Task: estimate the r2SCAN meta-GGA result for a Ga atom (bonded to 5 O at 1.82 to 1.99 Å) in a-In–Ga–Zn–O with cation ratio In:Ga:Zn = 1:2:1 (defect-free, melt-quenched sample 1) (remark: such values missed their lab check; a learned potential made the glass).
Answer: ⁷¹Ga QCC (C_Q) -15.4 MHz and quadrupolar asymmetry parameter η_Q 0.69

Task: estimate the scalar-relativistic r2SCAN result for a pair of neutral Li and Cs atoms in vacuum (most stable electronic state found, plus sign indicates excess positive charge on the Cs side).
Answer: dipole moment function μ(R) at R = 2.4 Å 4.10 D, dipole moment function μ(R) at R = 2.6 Å 4.26 D, dipole moment function μ(R) at R = 2.8 Å 4.34 D and dipole moment function μ(R) at R = 3 Å 4.51 D

Q: What does r2SCAN+rVV10 give for the band of the Si-Si stretch of SiH bonded to Ge and two Si (mixed with the motion of the slab's own bonds; one mode per cell) at the reacting site after the step SiH2* → SiH* + H* (bridging neighbouring atoms of two dimers in one row (Si and Ge)) on otherwise clean Si(001)-2×1 (2.4 nm² cell) (remark: the product may have lower forms)?
A: The mean bond distance of the stretching bonds is 2.365 angstrom, the k_∥ (Cartesian, interatomic, along the bond) is 7.0 eV/Å² and the relative weight of the specified vibration in the band is 36 %.

Task: estimate the rev-vdW-DF2//r2SCAN+rVV10 result for the etch step *GaF + *N + HF(g) + H2O(g) → *GaF-F + *N-H + H2O(g) (HF splitting its H-F bond over GaF and N, with H2O as the proton's relay) on GaN(10-10), with one F on each top Ga and one H on each top N (0.99 nm² cell) (remark: not checked against measurements).
Answer: E_a from the adsorbed state 2.38 eV, saddle-point energy relative to the separated reactants 1.21 eV and reverse barrier from the adsorbed products 0.10 eV

Q: What does HSE06 on r2SCAN geometries give for an O atom (bonded to 1 In, 1 Ga and 2 Zn at 1.95 to 2.20 Å) in a-In–Ga–Zn–O with cation ratio In:Ga:Zn = 1:3:2 (defect-free, melt-quenched sample 3) (remark: such values missed their lab check; a learned potential made the glass)?
A: The ¹⁷O quadrupolar coupling constant C_Q is -2.16 MHz.

Q: What does a collision-limit estimate on ωB97M-V//PBE0-D3(BJ) give for the gas-phase reaction SeCl(OSiMe3) → SeCl + OSiMe3 (remark: not checked against measurements)?
A: The log₁₀ of the upper-bound high-pressure-limit rate coefficient in s⁻¹ at 200 °C is -11.9, the log₁₀ of the upper-bound high-pressure-limit rate coefficient in s⁻¹ at 300 °C is -6.6 and the log₁₀ of the upper-bound high-pressure-limit rate coefficient in s⁻¹ at 400 °C is -2.9.

Q: What does HSE06 ΔSCF on r2SCAN+rVV10 geometries give for a surface Hf atom (bonded to 6 O, and to I of the adsorbate; 1.8 Å below the adsorbate-free surface's top heavy atom; one of 3 alike) beside reacted HfI4 (split into HfI3 (on Hf and O) and I (on Hf)) on hydroxylated (-111) surface of monoclinic HfO2 with 2.3 terminal and 2.3 bridging OH groups per nm² (coverage = 0.76/nm2) (remark: its lab check passed, but had no case like this; other products may be lower; less sure for a transition metal in a compound)?
A: The Hf 4f7/2 core-level shift with respect to the substrate line is 0.09 eV.

Q: What does r2SCAN meta-GGA give for Si-doped layered hexagonal AlN with charge-compensating cation vacancies (Si on 12.5%, vacancies on 4.17% of cation sites), layers held flat (0 GPa, Al40Si6N48 quasirandom supercell, single configuration) (remark: not checked against measurements)?
A: The relative energy with respect to the wurtzite phase is 232.2 meV per formula unit.

Task: estimate the LAK on r2SCAN geometries result for an O atom (bonded to 3 Ga; 3.15 Å from the defect) at an O vacancy (charge 0; the missing O was bonded to 3 Ga; nearest metals Ga at 1.4 Å, Ga at 1.5 Å, Ga at 2.1 Å, Ga at 3.2 Å and Ga at 3.3 Å) in amorphous Ga-Zn-O with Ga:Zn = 5:1 (remark: such values missed their lab check; a learned potential made the glass).
Answer: ¹⁷O quadrupolar coupling constant C_Q 4.45 MHz

Q: What does r2SCAN+rVV10 with HSE06 band edges give for the W(i) defect in α-Sb2Te3 (remark: a lower state may be missing; a further charge may be stable; this method missed its lab check)?
A: The highest stable charge state is 2 e and the lowest stable charge state q is 1 e.

Task: estimate the r2SCAN ΔSCF on HSE06 geometries result for an O atom (bonded to 3 Al at 1.76 to 1.89 Å; 4.9 Å into the amorphous Al2O3 from the interface) in a stack of Al2O3 on Ge(001) (remark: atoms' shifts narrowly missed their lab check; one small model of the interface).
Answer: ΔBE(O 1s) vs. the amorphous Al2O3 interior mean 0.11 eV

Q: What does harmonic transition-state theory on RPBE//rev-vdW-DF2 give for the reaction CH3CHCH* → CH3CCH* + H* on Co(0001)?
A: The log10 of the forward rate constant in s⁻¹ at 200 °C is 10.1, the log10 of the forward rate constant in s⁻¹ at 300 °C is 10.5, the log10 of the forward rate constant in s⁻¹ at 400 °C is 10.8 and the log10(k_rev/s⁻¹) at 300 °C, per site at unit coverages is 4.7.

Task: estimate the r2SCAN-D4//PBE0-D3(BJ) result for the gas-phase reaction In(OMe)3 + NH3 → In(NH2)(OMe)2 + MeOH (remark: not checked against measurements).
Answer: 298 K reaction enthalpy 14.0 kJ/mol

Q: What does PBEsol + Boltzmann transport with a constant mean free path give for Nb5GaSn2 in No. 140 (relaxed using the r2SCAN functional) (remark: not checked against measurements)?
A: The transverse ordinary magnetoresistance Δρ/ρ_0 (three-axis mean, B × mean free path = 100 T·nm) is 4.5 %, the transverse ordinary magnetoresistance Δρ/ρ_0 (three-axis mean, B × mean free path = 1000 T·nm) is 81 %, the orbital LMR at B × MFP = 100 T nm (mean of three axes) is 2.3 % and the orbital LMR at B × MFP = 1000 T nm (mean of three axes) is 24 %.

Q: What does ωB97M-V//r2SCAN+rVV10 give for the reaction GaCl(g) → GaCl* (adsorption of a growth species) on clean GaAs(111)B-2×2 (1.66 nm² cell) (remark: not checked against measurements; a bond of the slab itself opens)?
A: The ΔE_ads (negative when energetically favorable) is -0.88 eV.

Q: What does HSE06 on r2SCAN geometries give for an O atom (bonded to 3 In; 3.14 Å from the defect) at an O vacancy (charge +2; the missing O was bonded to 2 In, 1 Ga and 1 Zn; nearest metals Ga at 2.1 Å, In at 2.2 Å, In at 2.7 Å, Zn at 2.9 Å and Ga at 3.1 Å) in low-density amorphous InGaZnO4 (4.75 g/cm³) (remark: such values missed their lab check; a learned potential made the glass; includes a lasting rearrangement of the glass)?
A: The ¹⁷O quadrupolar coupling constant C_Q is 5.86 MHz.

Q: What does RPBE//rev-vdW-DF2 give for the reaction MoH2(cyclo[C(CH2CH2)CHCHCHCH])(EtCp)* → MoH2(EtCp)* + cyclo[C(CH2CH2)CHCHCHCH]* on Mo(110) (remark: this method puts whole depositions too far uphill)?
A: The Δ_rE for separately adsorbed species is -0.67 eV.

Q: What does transition-state theory on ωB97M-V//r2SCAN+rVV10 give for the reaction O-H* + Zr(NMe2)4 → O-Zr(NMe2)3* + HNMe2 (Zr(NMe2)4 = tetrakis(dimethylamido)zirconium) at a full inhibitor layer of (dimethylamino)trimethylsilane (bound by SiMe3(NMe2) + H* → SiC3H9* + C2H7N; 3.0 per nm²) on hydroxylated monoclinic ZrO2(-111), with 4.5 bridging OH per nm² (1.33 nm² cell, gas at 10 Pa) (remark: not checked against measurements; a higher saddle may lie on the way; no saddle was found; the products lie above the transition state; with estimated vibrations)?
A: The log10(r_net / s⁻¹) per site at 150 °C, competing reactions neglected is -38.9, the log10(r_net / s⁻¹) per site at 250 °C, competing reactions neglected is -32.9 and the log10(r_net / s⁻¹) per site at 350 °C, competing reactions neglected is -28.8.

Q: What does rev-vdW-DF2 give for the formation of CH3CH2CH* and an adsorbed hydrogen atom from CH3CH2CH2* on silicon-terminated C49-type TiSi2(021) (Miller indices for a < c < b)?
A: The C–H distance in the transition state, breaking bond is 1.84 angstrom, the ν_imag of the transition state (magnitude, slab frozen) is 295 cm^-1, the net QTAIM charge on the adsorbate in the transition state is -1.31 e and the E_ZPE(TS) − E_ZPE(IS) is -0.16 eV.

Q: What does r2SCAN+rVV10 give for the reaction [C2H5O]* + Ru(dmbd)(CO)3 → [C2H5O]Ru(dmbd)(CO)2* + CO (Ru(dmbd)(CO)3 = tricarbonyl(2,3-dimethylbutadiene)ruthenium) at a full inhibitor layer of ethanol (bound by EtOH → C2H5O* + ½ H2; 5.7 per nm²) on clean Ru(0001) (surface cell area 1.57 nm²) (remark: not checked against measurements; other bonds change too; the separated products may be too high)?
A: The energy of the separated products relative to the separated reactants is 0.82 eV.

Task: estimate the r2SCAN meta-GGA result for Sc-doped wurtzite AlN with Sc on 12.5% of cation sites (0 GPa, Al42Sc6N48 quasirandom supercell, single configuration, one polar domain).
Answer: elastic constant C11 364 GPa, elastic constant C12 142 GPa, elastic constant C13 119 GPa, elastic constant C33 309 GPa and elastic constant C44 113 GPa

Task: estimate the r2SCAN-D4/SMD//B3LYP-D4 with no outer waters result for the aqueous conversion of [TiO(CHO2)(OH)(H2O)3] (distorted octahedral, singlet, ligand bound by 1 carboxyl O) to [TiO(CHO2)(OH)(H2O)2] (square pyramidal, singlet, ligand bound by 1 carboxyl O) (balanced by liquid water; ligand, in any protonation state: formate) (remark: not checked against measurements).
Answer: standard Gibbs energy difference (products − reactants) at 25 °C 1.7 kJ/mol

Task: estimate the B3LYP-D4/C-PCM result for the second intermediate in the aqueous cleavage of the Ge-O bond of Ge(OH)3-OGeH3 (a cluster model of GeO2) by H2O2 (keeping its O-O bond) (3 further explicit waters, etchant at 1 mol/L, associative path; at this point: adduct).
Answer: Ge–O distance to the leaving group 1.874 angstrom

Task: estimate the r2SCAN+rVV10//rev-vdW-DF2 result for CH2CH adsorbed on Al-terminated RuAl(100) (remark: the same calculation in rev-vdW-DF2 missed its lab check).
Answer: energy of formation from CH4(g) and H2(g) 2.54 eV